{"compound": "Cu₂ZnSiS₂Se₂", "space_group": "Fmm2", "method": "MACE-MPA-0 (machine-learned potential)", "lowest ω_opt(Γ) (< 0 if imaginary) [cm^-1]": 68.79}
{"compound": "ordered GeS₀.₂₅Se₀.₅Te₀.₂₅", "space_group": "P2/m", "method": "SevenNet-l3i5 (machine-learned potential)", "lowest ω_opt(Γ) (< 0 if imaginary) [cm^-1]": -122.6}
{"compound": "GaBN₂", "space_group": "R3m", "method": "optB88-vdW", "lowest ω_opt(Γ) (< 0 if imaginary) [cm^-1]": 258.2}
{"compound": "K₂Cu₂TiSe₄", "space_group": "C222", "method": "SevenNet-l3i5+D3(BJ) (machine-learned potential)", "lowest ω_opt(Γ) (< 0 if imaginary) [cm^-1]": 51.62}